Al2S3 (R-3c, no. 167), (10-11) surface, 7.5 Å thin film | HSEsol | ionisation energy: 7.54 eV
HfZrO4 (P21/c, no. 14), (001) surface, 10.7 Å thin film | revTPSS | ionisation energy: 6.54 eV
2H-WSSe, two-dimensional crystal, 1-layer slab | DFT-LDA (remark: doubtful) | ionisation energy: 6.01 eV
orthorhombic ZnGeN2, (100) surface, 13.5 Å thin film | DFT (PBE) | ionisation energy: 5.37 eV
InGaAl2Sb4 (Cm, no. 8), (010) surface, 4.4 Å thin film | revPBE+D3 | ionisation energy: 4.69 eV
PbZnSeTe (R3m, no. 160), two-dimensional crystal, number of layers: 4 | DFT-LDA (remark: doubtful) | ionisation energy: 5.18 eV
GaAl2PAs2 (I-4m2, no. 119), (100) surface, 8.0 Å thin film | RPBE | ionisation energy: 5.22 eV
AlBAsSb (R3m), (11-20) surface, 3.9 Å film | r2SCAN+D3(BJ) | ionisation energy: 5.51 eV
Al2AsSb (P3m1, no. 156), (11-20) surface, 6.3 Å thin film | DFT (PBEsol) | ionisation energy: 5.12 eV
Cd4HgS5 (R3m, no. 160), (11-20) surface, 4.2 Å thin film | DFT-LDA | ionisation energy: 6.09 eV
Ga3AlAs2P2 (Cm, no. 8), (010) surface, 9.8 Å thin film | DFT (PBEsol) | ionisation energy: 5.22 eV
Ca2NH (P-3m1, no. 164), (11-20) surface, 3.5 Å thin film | PBEsol+D3 | ionisation energy: 1.54 eV
cubic Ag2O (Pn-3m, no. 224), (111) surface, 5.4 Å thin film | r2SCAN meta-GGA | ionisation energy: 5.40 eV
Sb2SeTe2, two-dimensional crystal | MS2 (remark: doubtful) | ionisation energy: 5.13 eV
Cd3SeS2 (Cmc21), (110) surface, 6.3 Å film | DFT (PBEsol) | ionisation energy: 6.01 eV
Bi2ScSbSe2Te4, neutral Te vacancy (next to 1 Sb and 2 Sc) in a sheet, 20 atoms per supercell | r2SCAN meta-GGA | ionisation energy: 5.09 eV
Zn3STe2 (I-4m2, no. 119), (100) surface, 4.2 Å thin film | DFT (PBEsol) | ionisation energy: 5.29 eV
4H-GaSe, two-dimensional crystal, number of layers: 2 | DFT-LDA | ionisation energy: 5.65 eV; vs experimental value: GaSe (phase not stated): ionisation energy = 5.4 eV
PbSnSeTe (R3m, no. 160), (11-20) surface, 6.6 Å thin film | DFT-LDA | ionisation energy: 4.64 eV
Al6As5P (P31m), (10-10) surface, 12.0 Å film | HSE06 hybrid DFT | ionisation energy: 5.93 eV
Ge3Si2C (P3m1, no. 156), (11-20) surface, 7.4 Å thin film | DFT (PBEsol) | ionisation energy: 4.71 eV
GaAl2P3 (Imm2, no. 44), (010) surface, 5.8 Å thin film | DFT-LDA | ionisation energy: 5.70 eV
SiO2, (001)-oriented film, thickness ≈ 9 Å | SCAN | ionisation energy: 8.49 eV
SnS (Pnma), (010) surface, 6.0 Å film | HSE03 | ionisation energy: 5.11 eV; vs experimental value: SnS (Pnma): ionisation energy = 4.71 eV (single crystal, 300 K, XPS)
Ge-III, (001) surface, 3.6 Å thick hydrogen-passivated film | DFT (PBE) (remark: doubtful: the cells may differ in a second way, such as a distortion that only some of them made, so their differences needn't come from the stated change) | ionisation energy: 5.76 eV
Hf2PS2Cl (Pm, no. 6), two-dimensional crystal, 1-layer slab | HSE06@PBE (remark: doubtful) | ionisation energy: 5.78 eV
CdZnNCl (R3m), (11-20) surface, 3.5 Å film | DFT (PBEsol) | ionisation energy: 5.71 eV
1T-HfSe2 (P-3m1, no. 164), two-dimensional crystal, number of layers: 4 | MS2 | ionisation energy: 5.69 eV
CrTaO4 (Pmn21, no. 31), (100) surface, 4.5 Å thin film | DFT (PBEsol) | ionisation energy: 5.33 eV
CdSnP2 (P3m1, no. 156), (11-20) surface, 4.1 Å thin film | WC | ionisation energy: 5.54 eV
PbCdS2 (R-3m, no. 166), (11-20) surface, 8.0 Å thin film | HSE06@PBE | ionisation energy: 5.32 eV
Ca2NBr (R-3m, no. 166), (11-20) surface, 5.5 Å thin film | DFT (PBEsol) | ionisation energy: 2.95 eV